First-principles data

crystal  space group  system  functional  result
NbSb2 (niobium diantimonide)  C2/m, #12  (1 0 -1) surface plane, terminated by Sb over Sb and Nb  r2SCAN meta-GGA  shift of the outer Sb atoms toward the vacuum, relative to the slab midplane -0.11 angstrom
inverse Heusler Mn2RhGa  F-43m  (110) surface, ending in Mn2RhGa over Mn2RhGa  r2SCAN meta-GGA  shift of the outer Rh atoms toward the vacuum, relative to the slab midplane -0.17 angstrom; shift of the outer Ga atoms toward the vacuum, relative to the slab midplane 0.14 angstrom
C5H10N7NaO2  P-1, #2  (0 1 0) surface plane, terminated by H over O  r²SCAN+rVV10  shift of the outer H atoms toward the vacuum, relative to the slab midplane -0.27 angstrom
Hg2Ge2AsP3  C2, #5  (1 0 0) surface plane, terminated by half a layer of P over HgGe  r2SCAN meta-GGA  shift of the outer P atoms toward the vacuum, relative to the slab midplane 0.10 angstrom